{"compound": "bare m-ZrO2(-111) surface", "system": "surface O atom (bonded to 3 Zr, and to Si of the adsorbate; 0.5 Å below the adsorbate-free surface's top heavy atom) beside intact adsorbed SiH2(NHtBu)2, adsorption density 0.75 nm⁻²", "method": "r2SCAN+rVV10", "shortest O-Zr bond distance [Å]": 2.22, "d_max(O–Zr) [Å]": 2.39, "O(surface)-Si(adsorbate) bond distance [Å]": 1.73}